Calculated properties

Sr4FeO5 [No. 47] by harmonic phonons (r2SCAN+U+rVV10, with PBEsol+U's Born charges) -> lowest optical phonon at Γ (negative if imaginary) by r2SCAN+U 36 cm⁻¹, highest phonon at Γ without the LO shift by r2SCAN+U 687 cm⁻¹, lowest phonon among the waves that double the cell (negative if imaginary) by r2SCAN+U 21 cm⁻¹, most imaginary phonon (negative, or 0 if there is none) by r2SCAN+U 0 cm⁻¹, top of the phonon spectrum by r2SCAN+U 760 cm⁻¹, mean phonon frequency by r2SCAN+U 243 cm⁻¹